Task: estimate the SG4 result for a (110)-oriented film of TiRuIrAl (~11 Å thick, outermost Al replaced by Ga).
Answer: density of states within about 0.2 eV of the Fermi level 0.489 states/eV per atom